Computed values

Tl2MnSiSe4 (100) (I-42m, tetragonal), 7.9 Å thick
functional: r²SCAN+rVV10
remark: not the ground state; doubtful: it includes the strain energy of another functional's geometry
surface energy: 0.32 J/m²

MgY2 (001) (Cmcm, orthorhombic), 5.4 Å thick
functional: PET-OMAD-S (machine-learned potential)
surface energy: 0.81 J/m²

pentamagnesium digallide (001) (C2/c, monoclinic), 6.8 Å thick
functional: GGA-PBEsol
surface energy: 0.80 J/m²

Al2BAs3 (I-4m2), (100) surface, 3.8 Å film
functional: DFT-LDA
remark: doubtful: it includes the strain energy of another functional's geometry
surface energy: 0.74 J/m²

CaSnO3 (R-3), (10-11) surface, 4.5 Å film
functional: HSE
surface energy: 1.00 J/m²

PdNiCu2 (10-10) (R-3m, rhombohedral), 6.0 Å thick
functional: EAM (force field)
surface energy: 1.70 J/m²

CrIr2Rh (100) (I4/mmm, tetragonal), 5.7 Å thick
functional: PET-OMat-S (machine-learned potential)
surface energy: 2.93 J/m²

YAuSi (11-20) (P-6m2, hexagonal), 8.5 Å thick
functional: HSE
remark: doubtful: it includes the strain energy of another functional's geometry
surface energy: 1.48 J/m²

Ag2Cu3 (R-3m), (0001) surface, 10.7 Å film
functional: r²SCAN+SOC
remark: doubtful: it includes the strain energy of another functional's geometry
surface energy: 0.84 J/m²

BaMnAs2O8 (110) (C2/m, monoclinic), 8.9 Å thick
functional: PET-OMat-S (machine-learned potential)
remark: not the ground state
surface energy: 0.79 J/m²

HfZr2CN2 (110) (I4/mmm, tetragonal), 11.4 Å thick
functional: GGA-PBEsol
surface energy: 1.73 J/m²

Ir2NiO6 (P42/mnm), (001) surface, 9.2 Å film
functional: BEEF-vdW
remark: doubtful: it includes the strain energy of another functional's geometry
surface energy: 2.19 J/m²

La3Cu (100) (Imm2, orthorhombic), 9.0 Å thick
functional: GGA-PBEsol
surface energy: 0.99 J/m²

Sc3Zr (110) (P4/mmm, tetragonal), 6.8 Å thick
functional: HSEsol
remark: doubtful: it includes the strain energy of another functional's geometry
surface energy: 1.36 J/m²

CrTiSiN (R3m), (11-20) surface, 7.2 Å film
functional: GGA-PBEsol
remark: doubtful
surface energy: 1.98 J/m²

sodium carbodiimide (010) (C2/m, monoclinic), 14.8 Å thick
functional: r²SCAN
surface energy: 0.35 J/m²

iridium diphosphide (010) (P21/c, monoclinic), 5.8 Å thick
functional: GGA-PBEsol
surface energy: 1.84 J/m²

UCuC2 (P4/nmm), (100) surface, 5.2 Å film
functional: MACE-MPA-0 (machine-learned potential)
surface energy: 1.77 J/m²

HfTi3C2As2 (11-20) (P3m1, trigonal), 6.4 Å thick
functional: GGA-PBEsol
surface energy: 2.27 J/m²

MgAg2GeTe4 (100) (I-42m, tetragonal), 15.8 Å thick
functional: GGA-PBEsol
surface energy: 0.44 J/m²

VNi2Al (110) (P4/mmm, tetragonal), 9.3 Å thick
functional: GGA-PBEsol
surface energy: 2.22 J/m²

germanium oxide (010) (Pna21, orthorhombic), 7.2 Å thick
functional: HSE
surface energy: 1.56 J/m²

HfNb2Mo8 (100) (C2/m, monoclinic), 7.8 Å thick
functional: HSE
remark: doubtful: it includes the strain energy of another functional's geometry
surface energy: 3.36 J/m²

ordered Zr0.5Ti0.5O2 (001) (P21, monoclinic), 5.1 Å thick
functional: r²SCAN
surface energy: 2.43 J/m²